PBEsol gives W4Nb7Mo in I4/mmm a density of 12.36 g/cm³, a mean distance to the closest neighbouring atom of 2.775 Å, a unit-cell edge length a of 4.540 Å, a lattice parameter c of 19.32 Å and an average distance from the W site to its 8 nearest neighbors of 2.778 Å.
HSE06 predicts that Ca2AlTaO6 (calcium aluminum tantalum oxide) in Fm-3m, No. 225 has a density of 5.662 g/cm³, a mean distance to the closest neighbouring atom of 2.051 Å, a unit-cell edge length a of 7.666 Å and an average distance from the Ca site to its 12 nearest neighbors of 2.711 Å.
r²SCAN predicts that antiperovskite Mg3NSb (+1.6% biaxial strain in the (001) plane) has a density of 4.148 g/cm³, a mean distance to the closest neighbouring atom of 2.357 Å, a d_min(Sb–first shell) of 3.079 Å, a longest center-to-vertex distance in the Sb coordination polyhedron of 3.118 Å and a strain perpendicular to the (001) plane of -0.970 %.
r²SCAN gives Pb2CaS3 (lead calcium sulfide) in P-3m1, No. 164 a density of 5.952 g/cm³, a mean distance to the closest neighbouring atom of 2.923 Å, a unit-cell edge length a of 4.154 Å, a lattice parameter c of 10.28 Å and an average distance from the Ca site to its 6 nearest neighbors of 2.873 Å.
r²SCAN predicts that ordered HgSe0.25Te0.75 in Amm2, No. 38 has a density of 7.719 g/cm³, a mean distance to the closest neighbouring atom of 2.764 Å, a unit-cell edge length a of 4.584 Å, a b of 9.172 Å, a lattice parameter c of 12.94 Å and an average distance from the Hg site to its 4 nearest neighbors of 2.807 Å.
PBEsol gives the Ta-Au compound TaAu4 in C2/m, No. 12 a density of 19.02 g/cm³, a mean distance to the closest neighbouring atom of 2.820 Å, a unit-cell edge length a of 8.978 Å, a b of 4.186 Å, a lattice parameter c of 6.345 Å and a conventional unit-cell parameter β of 134.8 °.
r²SCAN gives L10 AgPd in P4/mmm, No. 123 (1 + 1 superlattice) a density of 11.12 g/cm³, a mean distance to the closest neighbouring atom of 2.816 Å, a unit-cell edge length a of 2.816 Å, a lattice parameter c of 4.034 Å, a mean bond length at the Ag site for 12-fold coordination of 2.828 Å and a mean bond length at the Pd site for 12-fold coordination of 2.828 Å.
r²SCAN gives magnesium telluride in Pmmn, No. 59 a density of 3.509 g/cm³, a mean distance to the closest neighbouring atom of 2.783 Å, a unit-cell edge length a of 4.557 Å, a b of 14.06 Å, a lattice parameter c of 6.735 Å and an average distance from the Te site to its 4 nearest neighbors of 2.797 Å. In experiments on MgTe (wurtzite, P63mc), the density is 3.85 g/cm³.
r²SCAN gives TaGeSi in C2/m, No. 12 a density of 10.20 g/cm³, a mean distance to the closest neighbouring atom of 2.709 Å, a unit-cell edge length a of 8.939 Å, a b of 3.323 Å, a lattice parameter c of 6.656 Å and a conventional unit-cell parameter β of 111.8 °.
r²SCAN predicts that the Co-Cu-Al compound Co2CuAl5 in Pm, No. 6 has a density of 5.077 g/cm³, a mean distance to the closest neighbouring atom of 2.451 Å, a unit-cell edge length a of 4.342 Å, a b of 2.805 Å, a lattice parameter c of 8.718 Å and a conventional unit-cell parameter β of 103.0 °.
HSE06 predicts that ScAuS2 in R3m has a density of 6.147 g/cm³, a mean distance to the closest neighbouring atom of 2.463 Å, a unit-cell edge length a of 3.750 Å, a lattice parameter c of 20.36 Å and a shortest interatomic distance involving Au of 2.338 Å.
r²SCAN gives Mg2Ga2PN in Imma, No. 74 a density of 3.923 g/cm³, a mean distance to the closest neighbouring atom of 2.135 Å, a unit-cell edge length a of 4.826 Å, a b of 5.037 Å, a lattice parameter c of 16.23 Å and a mean nearest-neighbor distance dNN(N) of 1.846 Å.
r²SCAN predicts that TiZrInGa in P4mm has a density of 7.173 g/cm³, a mean distance to the closest neighbouring atom of 2.861 Å, a unit-cell edge length a of 2.998 Å, a lattice parameter c of 8.335 Å and an average distance from the Ti site to its 12 nearest neighbors of 2.934 Å.
r²SCAN gives CuAg3In2 in P2/m a density of 9.523 g/cm³, a mean distance to the closest neighbouring atom of 2.827 Å, a unit-cell edge length a of 4.290 Å, a b of 3.972 Å, a lattice parameter c of 6.664 Å and a conventional unit-cell parameter β of 108.7 °.
r²SCAN gives spinel MgTi2O4 (+1% biaxial strain in the (110) plane) a density of 4.008 g/cm³, a mean distance to the closest neighbouring atom of 1.986 Å, a d_min(O–first shell) of 1.960 Å, a longest center-to-vertex distance in the O coordination polyhedron of 2.056 Å and a strain perpendicular to the (110) plane of -1.035 %. Experimentally, unstrained MgTi2O4 (spinel, Fd-3m) has a density of 4.05 g/cm³ (pycnometry).
HSE06 gives LaIrPoO6 in P312, No. 149 a density of 8.092 g/cm³, a mean distance to the closest neighbouring atom of 2.063 Å, a unit-cell edge length a of 5.426 Å, a lattice parameter c of 5.120 Å and an average distance from the Ir site to its 6 nearest neighbors of 2.002 Å.
r²SCAN gives the Co-Rh-Fe-Ga compound Co3RhFe2Ga2 in Fmmm, No. 69 a density of 9.089 g/cm³, a mean distance to the closest neighbouring atom of 2.494 Å, a unit-cell edge length a of 5.856 Å, a b of 8.076 Å, a lattice parameter c of 8.202 Å and a mean bond length at the Co site for 8-fold coordination of 2.507 Å.
HSE06 predicts that CaCu2Se2 (calcium copper selenide) in P-3m1, No. 164 has a density of 5.417 g/cm³, a mean distance to the closest neighbouring atom of 2.593 Å, a unit-cell edge length a of 4.115 Å, a lattice parameter c of 6.797 Å and an average distance from the Ca site to its 6 nearest neighbors of 2.939 Å.
r²SCAN gives KInSiGeO6 in C2 a density of 4.523 g/cm³, a mean distance to the closest neighbouring atom of 1.813 Å, a unit-cell edge length a of 10.16 Å, a b of 9.480 Å, a lattice parameter c of 5.521 Å and a conventional unit-cell parameter β of 104.5 °.
HSE06 predicts that HfTiZrNi4Sb4 in I-4, No. 82 has a density of 8.155 g/cm³, a mean distance to the closest neighbouring atom of 2.533 Å, a unit-cell edge length a of 5.987 Å, a lattice parameter c of 11.81 Å, a mean bond length at the Hf site for 4-fold coordination of 2.580 Å and a mean bond length at the Ti site for 4-fold coordination of 2.503 Å.
r²SCAN predicts that aluminum monoxycarbide in P-4m2, No. 115 has a density of 3.075 g/cm³, a mean distance to the closest neighbouring atom of 1.924 Å, a unit-cell edge length a of 3.272 Å, a lattice parameter c of 4.134 Å and an average distance from the O site to its 4 nearest neighbors of 1.959 Å. Experimentally, Al2CO (wurtzite, P63mc) has a density of 3.09 g/cm³ (X-ray density).
r²SCAN gives ordered Mg0.25Zn0.75O in P-43m, No. 215 (-3% uniaxial strain along [001]) a density of 5.008 g/cm³, a mean distance to the closest neighbouring atom of 1.965 Å, a d_min(O–first shell) of 1.958 Å, a longest center-to-vertex distance in the O coordination polyhedron of 1.977 Å and an average transverse strain of 1.307 %.
r²SCAN gives ordered InP0.5As0.5 in R3m, No. 160 a density of 5.140 g/cm³, a mean distance to the closest neighbouring atom of 2.586 Å, a unit-cell edge length a of 4.247 Å, a lattice parameter c of 41.63 Å and an average distance from the As site to its 4 nearest neighbors of 2.625 Å.
r²SCAN predicts that ordered In0.2Al0.8P in R3m, No. 160 has a density of 2.913 g/cm³, a mean distance to the closest neighbouring atom of 2.382 Å, a unit-cell edge length a of 3.931 Å, a lattice parameter c of 48.25 Å and an average distance from the P site to its 4 nearest neighbors of 2.410 Å.
PBEsol gives Hf2TiNbN (hafnium titanium niobium nitride) in P4/mmm, No. 123 a density of 10.56 g/cm³, a mean distance to the closest neighbouring atom of 2.304 Å, a unit-cell edge length a of 4.460 Å, a lattice parameter c of 4.047 Å and an average distance from the Nb site to its 12 nearest neighbors of 3.059 Å.
r²SCAN predicts that MgHfN2 (magnesium hafnium nitride) in R-3m, No. 166 has a density of 8.545 g/cm³, a mean distance to the closest neighbouring atom of 2.220 Å, a unit-cell edge length a of 3.181 Å, a lattice parameter c of 15.35 Å and an average distance from the Hf site to its 6 nearest neighbors of 2.201 Å.
r²SCAN gives the Zr-Ta-W-Mo compound ZrTaWMo in Pm, No. 6 a density of 13.00 g/cm³, a mean distance to the closest neighbouring atom of 2.767 Å, a unit-cell edge length a of 2.911 Å, a b of 4.548 Å, a lattice parameter c of 5.426 Å and a conventional unit-cell parameter β of 101.0 °.
r²SCAN predicts that WMo3 in P4/nmm has a density of 12.46 g/cm³, a mean distance to the closest neighbouring atom of 2.732 Å, a unit-cell edge length a of 3.156 Å, a lattice parameter c of 12.62 Å and an average distance from the W site to its 8 nearest neighbors of 2.734 Å.
r²SCAN predicts that La2YRu3Si6 (lanthanum yttrium ruthenium silicide) in C2/m, No. 12 has a density of 6.160 g/cm³, a mean distance to the closest neighbouring atom of 2.588 Å, a unit-cell edge length a of 7.062 Å, a b of 12.22 Å, a lattice parameter c of 5.741 Å and a conventional unit-cell parameter β of 114.2 °.
r2SCAN+D3(BJ) gives aluminum monoselenide in R3m, No. 160 a density of 3.540 g/cm³, a mean distance to the closest neighbouring atom of 2.442 Å, a unit-cell edge length a of 3.739 Å, a lattice parameter c of 24.62 Å and an average distance from the Al site to its 4 nearest neighbors of 2.474 Å.
r²SCAN predicts that Mg2CuN2 in C2/m has a density of 3.702 g/cm³, a mean distance to the closest neighbouring atom of 1.942 Å, a unit-cell edge length a of 10.61 Å, a b of 4.005 Å, a lattice parameter c of 6.996 Å and a conventional unit-cell parameter β of 122.2 °.
r²SCAN predicts that Au8OF6 in R-3, No. 148 has a density of 12.11 g/cm³ and a unit-cell edge length a of 9.053 Å.